DFT (r2SCAN) run on Co₂MgLa₆ [#71] finished: occupation n_5d per La atom = 2.4, band center ε_5d − E_F of occupied La states = -1.33 eV, occupation n_4f per La atom = 0.2, band center ε_4f − E_F of occupied La states = -1.22 eV, occupation n_3d per Co atom = 7.9, band center ε_3d − E_F of occupied Co states = -1.63 eV
DFT (r2SCAN) run on BeCd₃O₄ [#31] finished: occupation n_4d per Cd atom = 9.9, normalized first moment of the occupied Cd 4d projected density of states about the VBM = -6.61 eV, occupation n_2p per O atom = 5.2, normalized first moment of the occupied O 2p projected density of states about the VBM = -2.05 eV
DFT (r2SCAN) run on CsGeH₃ [#62] finished: occupation n_1s per H atom = 1.1, normalized first moment of the occupied H 1s projected density of states about the VBM = -3.96 eV
r2SCAN+rVV10 run on BiAg₂GeSe₄ [#31] finished: occupation n_4s per Ge atom = 1.4, band center ε_4s − E_F of occupied Ge states = -10.28 eV, occupation n_4p per Ge atom = 2.2, occupation n_4p per Se atom = 4.5, band center ε_4p − E_F of occupied Se states = -3.82 eV
DFT (r2SCAN) run on Sc₂LiCl₆ [#146] finished: occupation n_3d per Sc atom = 1.4, normalized first moment of the occupied Sc 3d projected density of states about the VBM = -4.01 eV, occupation n_3p per Cl atom = 5.5, normalized first moment of the occupied Cl 3p projected density of states about the VBM = -5.09 eV
r2SCAN+U run on Ba3ZnMo2O9 [C2] finished: occupation n_5p per Ba atom = 5.9, normalized first moment of the occupied Ba 5p projected density of states about the VBM = -11.90 eV, occupation n_3d per Zn atom = 9.9, normalized first moment of the occupied Zn 3d projected density of states about the VBM = -5.91 eV, occupation n_4d per Mo atom = 3.5, normalized first moment of the occupied Mo 4d projected density of states about the VBM = -4.84 eV
r2SCAN+U+rVV10 run on TlV2Cl6 [C2/m] finished: occupation n_6s per Tl atom = 2.0, band center ε_6s − E_F of occupied Tl states = -4.24 eV, occupation n_6p per Tl atom = 0.7, occupation n_3d per V atom = 3.5, band center ε_3d − E_F of occupied V states = -1.95 eV, occupation n_3p per Cl atom = 5.5
r2SCAN+rVV10 run on Sr2HgO2At2 [C2/m] finished: occupation n_5d per Hg atom = 9.7, normalized first moment of the occupied Hg 5d projected density of states about the VBM = -6.32 eV, occupation n_2p per O atom = 5.3, normalized first moment of the occupied O 2p projected density of states about the VBM = -2.18 eV, occupation n_6p per At atom = 5.7, normalized first moment of the occupied At 6p projected density of states about the VBM = -1.60 eV
r2SCAN+U run on Co3NbO8 [Cc] finished: occupation n_3d per Co atom = 7.0, normalized first moment of the occupied Co 3d projected density of states about the VBM = -3.07 eV, occupation n_4d per Nb atom = 2.5, normalized first moment of the occupied Nb 4d projected density of states about the VBM = -4.22 eV, occupation n_2p per O atom = 4.8, normalized first moment of the occupied O 2p projected density of states about the VBM = -3.13 eV
r2SCAN+U run on Mn2(CO3)3 [P1] finished: occupation n_3d per Mn atom = 4.9, normalized first moment of the occupied Mn 3d projected density of states about the VBM = -3.87 eV, occupation n_2p per C atom = 1.4, normalized first moment of the occupied C 2p projected density of states about the VBM = -6.79 eV, occupation n_2p per O atom = 4.8, normalized first moment of the occupied O 2p projected density of states about the VBM = -4.14 eV
DFT (r2SCAN) run on GaAg₅La₆ [#71] finished: occupation n_5d per La atom = 2.2, band center ε_5d − E_F of occupied La states = -1.79 eV, occupation n_4f per La atom = 0.1, band center ε_4f − E_F of occupied La states = -1.40 eV, occupation n_4d per Ag atom = 9.7, band center ε_4d − E_F of occupied Ag states = -5.08 eV
DFT (r2SCAN) run on Zn₆Ni [#63] finished: occupation n_3d per Ni atom = 9.1, band center ε_3d − E_F of occupied Ni states = -1.98 eV, occupation n_3d per Zn atom = 10, band center ε_3d − E_F of occupied Zn states = -7.65 eV
DFT (r2SCAN) run on TiPbO₃ [#74] finished: occupation n_2p per O atom = 4.9, normalized first moment of the occupied O 2p projected density of states about the VBM = -2.73 eV
DFT (r2SCAN) run on Ru₃Sc₂Si [#194] finished: occupation n_3d per Sc atom = 1.8, band center ε_3d − E_F of occupied Sc states = -1.99 eV, occupation n_4d per Ru atom = 7.4, band center ε_4d − E_F of occupied Ru states = -2.66 eV, occupation n_3p per Si atom = 2.8, band center ε_3p − E_F of occupied Si states = -3.99 eV
r2SCAN+rVV10 run on In₃SbSe₂ [#139] finished: occupation n_5s per In atom = 1.3, band center ε_5s − E_F of occupied In states = -4.99 eV, occupation n_5p per In atom = 1.5, occupation n_5s per Sb atom = 1.5, band center ε_5s − E_F of occupied Sb states = -9.41 eV, occupation n_5p per Sb atom = 3.4
DFT (r2SCAN) run on NiHfGe₂ [#129] finished: occupation n_4p per Ge atom = 2.9, band center ε_4p − E_F of occupied Ge states = -3.59 eV